Computed values

the gas-phase protolysis Pt(CH3)Cl(CO)2 + HCl → PtCl2(CO)2 + CH4 by transition-state theory with Eckart tunneling on PBE0-D3(BJ)//ωB97X-D3(BJ) (remark: the same calculation in ωB97M-V missed its lab check on rates) => log₁₀ of the rate coefficient in cm³ molecule⁻¹ s⁻¹ at 100 °C in the high-pressure limit -29.6, log₁₀ of the rate coefficient in cm³ molecule⁻¹ s⁻¹ at 200 °C in the high-pressure limit -26.1, log₁₀ of the rate coefficient in cm³ molecule⁻¹ s⁻¹ at 300 °C in the high-pressure limit -23.9, log₁₀ of the rate coefficient in cm³ molecule⁻¹ s⁻¹ at 400 °C in the high-pressure limit -22.2
step in which adsorbed CHCHCHCC and adsorbed O react to give adsorbed CCHCHCC and adsorbed OH on Ir(100) by harmonic transition-state theory on rev-vdW-DF2 (remark: this method missed its lab check on barriers; a lower minimum lies just before the saddle) => lg(k_f/s⁻¹) at 200 °C, site-normalised, unit coverages 8.6, lg(k_f/s⁻¹) at 300 °C, site-normalised, unit coverages 9.3, lg(k_f/s⁻¹) at 400 °C, site-normalised, unit coverages 9.9
the gas-phase protolysis RhF6 + H2O2 → Rh(OOH)F5 + HF by PW6B95-D3(BJ)//ωB97X-D3(BJ) (remark: the same calculation in ωB97M-V missed its lab check on activation energies; part of the path wasn't followed, so the barrier may be higher) => enthalpy of activation at 298 K (doublet pathway, from separated reactants) -6.8 kJ mol⁻¹
α-AlF3(01-12), five-coordinated site, reaction Al* + 3 F* + 2 N2H4(g) → Al vacancy + AlF3(N2H4)2(g) at a top Al atom (originally bonded to 5 F), A = 1.92 nm² per surface cell by r²SCAN+rVV10 (remark: not checked against measurements) => overall reaction energy, normalised to the number of atoms removed 2.66 eV